thermal ALD cycle MoBr4 → purge → SiH4 → purge → H2 → purge for Mo5Si3 on the Si-terminated (110) surface of Mo5Si3, doses: 10 Pa for 2 s then 100 Pa for 10 s then 100 Pa for 10 s, with 5 s purges by a mean-field microkinetic model on r2SCAN+rVV10//rev-vdW-DF2 (worse than guessing on published processes) (remark: this model missed its lab check; growth from the precursor alone may be false; some by-products' volatility is assumed; no growth of Mo5Si3; that may be false, as this functional puts deposition too far uphill; the outcome rests on a by-product's vapour pressure, which is very unsure) -> net GPC (Mo, 400 °C) 0.017 atoms/nm², net GPC (Si, 400 °C) 0.035 atoms/nm²